Simulation summary

[ωB97M-V//PBE0-D3(BJ)] gas-phase reaction SnMe4 + H2S → SnMe3(SH) + CH4 (remark: not checked against measurements): 298 K reaction enthalpy = -88.0 kJ/mol, ΔG_rxn at 298 K and 1 bar = -90 kJ/mol, ΔG_rxn at 500 K and 1 bar = -92 kJ/mol, ΔG_rxn at 700 K and 1 bar = -93 kJ/mol
[CCSD(T)//PBE0-D3(BJ)] gas-phase reaction CH3N(CH3)CHCH2 → CH3N(CH2)CHCH2 + H (remark: not checked against measurements): ΔHr(T = 298 K) = 379.8 kJ/mol
[ωB97M-V//PBE0-D3(BJ)] gas-phase reaction Ta(NtBu)(NMe2)3 → Ta(NtBu)H(NMe2)2 + MeN=CH2 (remark: not checked against measurements): 298 K reaction enthalpy = 182.6 kJ/mol, ΔG_rxn at 298 K and 1 bar = 126 kJ/mol, ΔG_rxn at 500 K and 1 bar = 85 kJ/mol, ΔG_rxn at 700 K and 1 bar = 45 kJ/mol
[rev-vdW-DF2//PBE0-D3(BJ)] the gas-phase reaction CH3CH(CH3)NCHCHNH → CH3CHCH2 + NHCHCHNH (remark: not checked against measurements): ΔHr(T = 298 K) = 95.3 kJ/mol
[RPBE//PBE0-D3(BJ)] gas-phase reaction cyclo[C(C(CH2)(CH3))CHCHC(CH3)CHCH] → cyclo[C(C(CH2)2)CHCHC(CH3)CHCH] + H: ΔHr(T = 298 K) = 339.7 kJ/mol
[CCSD(T)//PBE0-D3(BJ)] gas-phase reaction Al(OMe)3 + H2O → Al(OH)(OMe)2 + MeOH (remark: not checked against measurements): 298 K reaction enthalpy = -1.8 kJ/mol
[r2SCAN-D4//PBE0-D3(BJ)] the gas-phase reaction SiF4 → SiF3 + F: ΔHr(T = 298 K) = 664.1 kJ/mol
[ωB97M-V//PBE0-D3(BJ)] gas-phase reaction CH3NC(CH3)NCH2 → CH3CNCH3 + CH2N (remark: not checked against measurements): ΔHr(T = 298 K) = 312.2 kJ/mol
[ωB97M-V//PBE0-D3(BJ)] gas-phase reaction Ta(tBu)F4 → TaHF4 + Me2C=CH2 (remark: not checked against measurements): 298 K reaction enthalpy = 114.9 kJ/mol, ΔG_rxn at 298 K and 1 bar = 65 kJ/mol, ΔG_rxn at 500 K and 1 bar = 30 kJ/mol, ΔG_rxn at 700 K and 1 bar = -5 kJ/mol
[CCSD(T)//PBE0-D3(BJ)] gas-phase reaction SiH2(CH3)2 → Si(CH3)2 + H2 (remark: not checked against measurements): ΔHr(T = 298 K) = 231.6 kJ/mol
[PBE0-D3(BJ)//ωB97X-D3(BJ)] gas-phase ligand-exchange reaction AlH(CH3)2 + AlI3 → AlH(CH3)I + Al(CH3)I2 (remark: not checked against measurements): ΔHr(T = 298 K) = -25.3 kJ/mol
[PBE0-D3(BJ)//ωB97X-D3(BJ)] gas-phase ligand-exchange reaction RuF5 + Al(CH3)3 → Ru(CH3)F4 + Al(CH3)2F (remark: not checked against measurements): ΔHr(T = 298 K) = -287.8 kJ/mol
[r2SCAN+rVV10//PBE0-D3(BJ)] gas-phase reaction MoO2Cl2 → MoOCl2 + O (remark: not checked against measurements): ΔHr(T = 298 K) = 629.5 kJ/mol
[r2SCAN-D4//PBE0-D3(BJ)] gas-phase reaction Hf(NHiPr)(NMe2)3 → HfH(NMe2)3 + HN=CMe2 (remark: not checked against measurements): 298 K reaction enthalpy = 174.2 kJ/mol
[optB88-vdW//PBE0-D3(BJ)] gas-phase reaction NbF4 → NbF3 + F (remark: not checked against measurements; a ground state's spin is unsure): ΔHr(T = 298 K) = 586.9 kJ/mol
[rev-vdW-DF2//PBE0-D3(BJ)] gas-phase reaction Rh(acac)(cod) → Rh(acac) + cod, acac: acetylacetonate, cod: 1,5-cyclooctadiene (remark: not checked against measurements; a ground state's spin is unsure): ΔHr(T = 298 K) = 380.1 kJ/mol
[PW6B95-D3(BJ)//ωB97X-D3(BJ)] gas-phase ligand-exchange reaction Ti(CH3)Cl3 + BH3 → TiHCl3 + BH2CH3 (remark: not checked against measurements): ΔHr(T = 298 K) = 4.4 kJ/mol
[CCSD(T)//PBE0-D3(BJ)] the gas-phase reaction Se(nPr)2 → SeH(nPr) + propene (remark: not checked against measurements): 298 K reaction enthalpy = 81.9 kJ/mol
[ωB97M(2)//PBE0-D3(BJ)] gas-phase reaction Ta(NMe2)5 + H2O → Ta(NMe2)4(OH) + HNMe2 (remark: not checked against measurements): 298 K reaction enthalpy = -44.0 kJ/mol
[PW6B95-D3(BJ)//ωB97X-D3(BJ)] the gas-phase ligand exchange Rh(CH2CHCHCH2)Cp + AlH3 → RhH(CH2CHCHCH2) + AlH2Cp (remark: not checked against measurements): ΔHr(T = 298 K) = 147.4 kJ/mol
[rev-vdW-DF2//PBE0-D3(BJ)] gas-phase reaction CH2CCCCH2 → CH2CCCCH + H: ΔHr(T = 298 K) = 350.3 kJ/mol
[PBE0-D3(BJ)] gas-phase reaction AlCl2(NHMe) → AlHCl2 + HN=CH2 (remark: not checked against measurements): 298 K reaction enthalpy = 208.8 kJ/mol, reaction entropy at 298 K and 1 bar = 155 J/(mol K)
[RPBE//PBE0-D3(BJ)] the gas-phase reaction Al(CH3)ClF → AlCl + CH3F (remark: not checked against measurements): ΔHr(T = 298 K) = 311.5 kJ/mol
[ωB97M-V//PBE0-D3(BJ)] gas-phase reaction Ir(MeCp)(chd) → Ir(cyclo[CH2CHCHCHCHCH])(MeCp) + H, chd: 1,3-cyclohexadiene (remark: not checked against measurements): ΔHr(T = 298 K) = 376.3 kJ/mol